Calculated properties

## Pt2Pd (space group I4/mmm), neutral Pt monovacancy (V_Pt), 27-atom cell, Pd-rich growth conditions
PBEsol results
E_f: 1.18 eV